PBEsol on HSE06 geometries gives interstitial Ru in diamond cubic Si in Fd-3m (charge -1, spin 1/2, about D2d symmetry, nucleus: Si with 4 Si at 2.35 to 2.36 Å, 4.51 Å from the atom with the most spin, mean of 8 alike) (remark: the isotropic part lacks core polarization) a ²⁹Si a_iso of -15.8 MHz and a ²⁹Si dipolar hyperfine coupling T (A∥ = a_iso + 2T) of -1.25 MHz.